Computed values

ScCu$_2$ in I4/mmm / r2SCAN + Boltzmann transport (remark: this method missed its lab check) / electron mean free path at 295 K, as ρλ over the phonon-limited resistivity (along a): 11.1 nm / electron mean free path at 295 K, as ρλ over the phonon-limited resistivity (along c): 11.0 nm / current-weighted electron mean free path at 295 K (along a): 11.9 nm / current-weighted electron mean free path at 295 K (along c): 11.8 nm
Ga in Cmcm / r2SCAN + Boltzmann transport (remark: the lattice has imaginary phonons at 295 K in one or more functionals) / electron mean free path at 295 K, as ρλ over the phonon-limited resistivity (along a): 6.93 nm / electron mean free path at 295 K, as ρλ over the phonon-limited resistivity (along b): 8.11 nm / electron mean free path at 295 K, as ρλ over the phonon-limited resistivity (along c): 7.22 nm / current-weighted electron mean free path at 295 K (along a): 7.44 nm / current-weighted electron mean free path at 295 K (along b): 8.64 nm / current-weighted electron mean free path at 295 K (along c): 8.07 nm
Mg2Ni3P in R-3m / r2SCAN + Boltzmann transport (remark: this method missed its lab check) / electron mean free path at 295 K, as ρλ over the phonon-limited resistivity (along a): 6.51 nm / electron mean free path at 295 K, as ρλ over the phonon-limited resistivity (along c): 6.40 nm / current-weighted electron mean free path at 295 K (along a): 7.63 nm / current-weighted electron mean free path at 295 K (along c): 6.97 nm
CaNi2P2 in I4/mmm / RPBE + Boltzmann transport (remark: the same calculation in r2SCAN missed its lab check) / electron mean free path at 295 K, as ρλ over the phonon-limited resistivity (along a): 7.36 nm / electron mean free path at 295 K, as ρλ over the phonon-limited resistivity (along c): 10.3 nm / current-weighted electron mean free path at 295 K (along a): 8.83 nm / current-weighted electron mean free path at 295 K (along c): 11.2 nm
TaB in Cmcm / r2SCAN with spin–orbit coupling + Boltzmann transport (remark: the same calculation in r2SCAN missed its lab check) / electron mean free path at 295 K, as ρλ over the phonon-limited resistivity (along a): 15.5 nm / electron mean free path at 295 K, as ρλ over the phonon-limited resistivity (along b): 15.7 nm / electron mean free path at 295 K, as ρλ over the phonon-limited resistivity (along c): 15.3 nm / current-weighted electron mean free path at 295 K (along a): 17.2 nm / current-weighted electron mean free path at 295 K (along b): 17.2 nm / current-weighted electron mean free path at 295 K (along c): 16.8 nm
Cu$_2$As in P4/nmm / PBEsol + Boltzmann transport (remark: the same calculation in r2SCAN missed its lab check) / electron mean free path at 295 K, as ρλ over the phonon-limited resistivity (along a): 7.91 nm / electron mean free path at 295 K, as ρλ over the phonon-limited resistivity (along c): 7.94 nm / current-weighted electron mean free path at 295 K (along a): 8.37 nm / current-weighted electron mean free path at 295 K (along c): 8.18 nm
CuAu$_3$ in Pm-3m / r2SCAN with spin–orbit coupling + Boltzmann transport (remark: the same calculation in r2SCAN missed its lab check) / electron mean free path at 295 K, as ρλ over the phonon-limited resistivity: 18.0 nm / current-weighted electron mean free path at 295 K: 20.2 nm
B2 PdAl / RPBE + Boltzmann transport (remark: the same calculation in r2SCAN missed its lab check) / electron mean free path at 295 K, as ρλ over the phonon-limited resistivity: 9.89 nm / current-weighted electron mean free path at 295 K: 12.7 nm
phi-AgIn2 in I4/mcm / PBEsol + Boltzmann transport (remark: the same calculation in r2SCAN missed its lab check) / electron mean free path at 295 K, as ρλ over the phonon-limited resistivity (along a): 9.94 nm / electron mean free path at 295 K, as ρλ over the phonon-limited resistivity (along c): 9.21 nm / current-weighted electron mean free path at 295 K (along a): 10.8 nm / current-weighted electron mean free path at 295 K (along c): 10.4 nm
L12 Pt3Ag in Pm-3m / RPBE + Boltzmann transport (remark: the same calculation in r2SCAN missed its lab check) / electron mean free path at 295 K, as ρλ over the phonon-limited resistivity: 7.15 nm / current-weighted electron mean free path at 295 K: 9.67 nm
Pd$_2$Si in P-62m / PBEsol + Boltzmann transport (remark: the same calculation in r2SCAN missed its lab check) / electron mean free path at 295 K, as ρλ over the phonon-limited resistivity (along a): 10.0 nm / electron mean free path at 295 K, as ρλ over the phonon-limited resistivity (along c): 8.69 nm / current-weighted electron mean free path at 295 K (along a): 10.4 nm / current-weighted electron mean free path at 295 K (along c): 9.44 nm
Mn5Si3-type Ti$_5$Si$_3$ / RPBE + Boltzmann transport (remark: the same calculation in r2SCAN missed its lab check) / electron mean free path at 295 K, as ρλ over the phonon-limited resistivity (along a): 4.14 nm / electron mean free path at 295 K, as ρλ over the phonon-limited resistivity (along c): 5.01 nm / current-weighted electron mean free path at 295 K (along a): 4.38 nm / current-weighted electron mean free path at 295 K (along c): 5.27 nm
Ag$_2$ScAl in Fm-3m / RPBE + Boltzmann transport (remark: the same calculation in r2SCAN missed its lab check) / electron mean free path at 295 K, as ρλ over the phonon-limited resistivity: 7.29 nm / current-weighted electron mean free path at 295 K: 7.85 nm
LiRuGa$_2$ in Fm-3m / r2SCAN with spin–orbit coupling + Boltzmann transport (remark: the same calculation in r2SCAN missed its lab check) / electron mean free path at 295 K, as ρλ over the phonon-limited resistivity: 3.72 nm / current-weighted electron mean free path at 295 K: 4.11 nm
YNi2Ge2 in I4/mmm / r2SCAN + Boltzmann transport (remark: this method missed its lab check) / electron mean free path at 295 K, as ρλ over the phonon-limited resistivity (along a): 4.24 nm / electron mean free path at 295 K, as ρλ over the phonon-limited resistivity (along c): 6.21 nm / current-weighted electron mean free path at 295 K (along a): 5.69 nm / current-weighted electron mean free path at 295 K (along c): 7.08 nm
delta-AuSn in P63/mmc / r2SCAN + Boltzmann transport (remark: this method missed its lab check) / electron mean free path at 295 K, as ρλ over the phonon-limited resistivity (along a): 9.94 nm / electron mean free path at 295 K, as ρλ over the phonon-limited resistivity (along c): 8.36 nm / current-weighted electron mean free path at 295 K (along a): 10.0 nm / current-weighted electron mean free path at 295 K (along c): 9.65 nm
LiNi$_2$Si in Fm-3m / RPBE + Boltzmann transport (remark: the same calculation in r2SCAN missed its lab check) / electron mean free path at 295 K, as ρλ over the phonon-limited resistivity: 9.51 nm / current-weighted electron mean free path at 295 K: 12.8 nm
NbRh$_3$ in P6$_3$/mmc / RPBE + Boltzmann transport (remark: the same calculation in r2SCAN missed its lab check) / electron mean free path at 295 K, as ρλ over the phonon-limited resistivity (along a): 8.10 nm / electron mean free path at 295 K, as ρλ over the phonon-limited resistivity (along c): 7.34 nm / current-weighted electron mean free path at 295 K (along a): 10.0 nm / current-weighted electron mean free path at 295 K (along c): 9.14 nm
LuNi2Ge2 in I4/mmm / RPBE + Boltzmann transport (remark: the same calculation in r2SCAN missed its lab check) / electron mean free path at 295 K, as ρλ over the phonon-limited resistivity (along a): 3.80 nm / electron mean free path at 295 K, as ρλ over the phonon-limited resistivity (along c): 5.20 nm / current-weighted electron mean free path at 295 K (along a): 4.83 nm / current-weighted electron mean free path at 295 K (along c): 5.82 nm
breithauptite (NiSb) in P63/mmc / PBEsol + Boltzmann transport (remark: the same calculation in r2SCAN missed its lab check) / electron mean free path at 295 K, as ρλ over the phonon-limited resistivity (along a): 11.7 nm / electron mean free path at 295 K, as ρλ over the phonon-limited resistivity (along c): 9.82 nm / current-weighted electron mean free path at 295 K (along a): 12.5 nm / current-weighted electron mean free path at 295 K (along c): 11.9 nm
fluorite-type AuGa$_2$ / PBEsol + Boltzmann transport (remark: the same calculation in r2SCAN missed its lab check) / electron mean free path at 295 K, as ρλ over the phonon-limited resistivity: 10.8 nm / current-weighted electron mean free path at 295 K: 11.6 nm
Li$_2$AgAl in F-43m / r2SCAN + Boltzmann transport (remark: this method missed its lab check) / electron mean free path at 295 K, as ρλ over the phonon-limited resistivity: 13.4 nm / current-weighted electron mean free path at 295 K: 14.0 nm
ScGe2 in Cmcm / PBEsol + Boltzmann transport (remark: the same calculation in r2SCAN missed its lab check) / electron mean free path at 295 K, as ρλ over the phonon-limited resistivity (along a): 7.66 nm / electron mean free path at 295 K, as ρλ over the phonon-limited resistivity (along b): 7.28 nm / electron mean free path at 295 K, as ρλ over the phonon-limited resistivity (along c): 8.23 nm / current-weighted electron mean free path at 295 K (along a): 8.21 nm / current-weighted electron mean free path at 295 K (along b): 7.91 nm / current-weighted electron mean free path at 295 K (along c): 8.62 nm
VRh$_3$ in Pm-3m / PBEsol + Boltzmann transport (remark: the same calculation in r2SCAN missed its lab check) / electron mean free path at 295 K, as ρλ over the phonon-limited resistivity: 8.88 nm / current-weighted electron mean free path at 295 K: 10.3 nm
L12 Al$_3$Li / RPBE + Boltzmann transport (remark: the same calculation in r2SCAN missed its lab check) / electron mean free path at 295 K, as ρλ over the phonon-limited resistivity: 16.2 nm / current-weighted electron mean free path at 295 K: 17.2 nm
LiCu2Ge in Fm-3m / r2SCAN + Boltzmann transport (remark: this method missed its lab check) / electron mean free path at 295 K, as ρλ over the phonon-limited resistivity: 13.2 nm / current-weighted electron mean free path at 295 K: 14.7 nm
CaCu5-type SrCu5 in P6/mmm / r2SCAN + Boltzmann transport (remark: this method missed its lab check) / electron mean free path at 295 K, as ρλ over the phonon-limited resistivity (along a): 10.5 nm / electron mean free path at 295 K, as ρλ over the phonon-limited resistivity (along c): 10.5 nm / current-weighted electron mean free path at 295 K (along a): 12.8 nm / current-weighted electron mean free path at 295 K (along c): 11.2 nm
LiRhAl$_2$ in Fm-3m / r2SCAN + Boltzmann transport (remark: this method missed its lab check) / electron mean free path at 295 K, as ρλ over the phonon-limited resistivity: 9.77 nm / current-weighted electron mean free path at 295 K: 10.6 nm
CoSn-type NiIn / RPBE + Boltzmann transport (remark: the same calculation in r2SCAN missed its lab check) / electron mean free path at 295 K, as ρλ over the phonon-limited resistivity (along a): 10.9 nm / electron mean free path at 295 K, as ρλ over the phonon-limited resistivity (along c): 14.5 nm / current-weighted electron mean free path at 295 K (along a): 13.4 nm / current-weighted electron mean free path at 295 K (along c): 15.7 nm
LaPt in Cmcm / RPBE + Boltzmann transport (remark: the same calculation in r2SCAN missed its lab check) / electron mean free path at 295 K, as ρλ over the phonon-limited resistivity (along a): 6.83 nm / electron mean free path at 295 K, as ρλ over the phonon-limited resistivity (along b): 7.20 nm / electron mean free path at 295 K, as ρλ over the phonon-limited resistivity (along c): 7.06 nm / current-weighted electron mean free path at 295 K (along a): 7.41 nm / current-weighted electron mean free path at 295 K (along b): 7.70 nm / current-weighted electron mean free path at 295 K (along c): 7.31 nm
MgIn$_3$ in Pm-3m / PBEsol + Boltzmann transport (remark: the same calculation in r2SCAN missed its lab check) / electron mean free path at 295 K, as ρλ over the phonon-limited resistivity: 12.5 nm / current-weighted electron mean free path at 295 K: 13.1 nm
Nb$_2$B$_3$ in Cmcm / PBEsol + Boltzmann transport (remark: the same calculation in r2SCAN missed its lab check) / electron mean free path at 295 K, as ρλ over the phonon-limited resistivity (along a): 10.0 nm / electron mean free path at 295 K, as ρλ over the phonon-limited resistivity (along b): 9.61 nm / electron mean free path at 295 K, as ρλ over the phonon-limited resistivity (along c): 10.6 nm / current-weighted electron mean free path at 295 K (along a): 11.1 nm / current-weighted electron mean free path at 295 K (along b): 10.5 nm / current-weighted electron mean free path at 295 K (along c): 11.6 nm